DFT results

CuAu-ordered GaAlN2 / HSE06@PBE / calculated VBM–CBM gap: 4.18 eV
Pb2HfTiO6 [No. 25] / r²SCAN0 / calculated VBM–CBM gap: 4.70 eV